Calculated properties

hexagonal RbIrTe₂ [P6₃/mmc, hexagonal] was studied in vdW-DF3-opt2, where its volume equals 29 Å³ per atom. Within PET-MAD-S 1.6 (machine-learned potential), cubic YPt₄Ag [F-43m, cubic] is found to have a bulk modulus of 162 GPa. Within DFT-PBEsol, tetragonal CuCd₂InS₄ [I-42m, tetragonal] (remark: doubtful: the gap is so narrow that the bands may be inverted) is found to have a hole mass (harmonic mean over directions) of 0.192 m_e. monoclinic VAu₅ [P2/m, monoclinic] (+1.5% biaxial strain in the (001) plane, other dimensions held) was studied in HSEsol, where its calculated band gap equals 0.0 eV. trigonal Cd₄HgZnS₆ [P3m1, trigonal] was studied in MACE-MPA-0 (machine-learned potential), where its lowest optical phonon at the zone centre (negative if imaginary) equals 21.81 cm⁻¹. cubic MgZrNi₂ [Fm-3m, cubic] was studied in EAM (force field), where its lowest optical phonon at the zone centre (negative if imaginary) equals 169.3 cm⁻¹. Within DFT (r2SCAN), tetragonal CaPtP [I4₁md, tetragonal] is found to have a volume of 20 Å³ per atom. MgHfIrAl [F-43m] was studied in BLYP (remark: doubtful: it includes the strain energy of another functional's geometry), where its formation energy equals -0.7 eV per atom. Within DFT (LDA), Mo (-0.8% biaxial strain in the (110) plane) is found to have a density of states within about 0.2 eV of the Fermi level of 0.599 states/eV per atom, a mean Fermi velocity of 8.285 10⁵ m/s, an energy relative to the unstrained cell of 3.074 meV/atom and a mean in-plane stress, positive in tension of -4.124 GPa. Within rVV10, triclinic ordered HfTe₀.₅Se₀.₅S₄ [P-1, triclinic] is found to have a hole mass (harmonic mean over directions) of 0.290 m_e, a shear modulus (Hill average) of 23.32 GPa, a Young's modulus (Hill average) of 57.82 GPa, a highest zone-centre vibration of the computed cell of 316.7 cm⁻¹ and a Poisson's ratio (Hill average) of 0.240. Lu4N2S2Se [C2/m] was studied in r²SCAN+D3(BJ), where its formation energy equals -2.2 eV per atom. trigonal ScCuS₂ [P3m1, trigonal] was studied in r²SCAN+D3(BJ)-ATM (remark: without LO-TO splitting), where its highest zone-center phonon frequency equals 378 cm⁻¹. MoP2 [C2/m] was studied in SevenNet-l3i5 (machine-learned potential), where its volume equals 15 Å³ per atom. Within DFT (r2SCAN), orthorhombic ordered KNa₀.₇₅Li₀.₂₅S₀.₅Se₀.₅ [Fmm2, orthorhombic] is found to have a highest zone-centre vibration of the computed cell of 305.4 cm⁻¹ and an energy of mixing from K2Li2SSe and K2Na2SSe in the P4mm structure of 11.72 meV/atom. Within DFT-PBEsol, Sr2Ag2NiO2Se2 [I4/mmm] is found to have a net magnetic moment of 0.1 μB per atom. Within hybrid DFT (HSE06), ZnCd3Te4 [I-42m] is found to have a calculated smallest direct gap of 1.638 eV.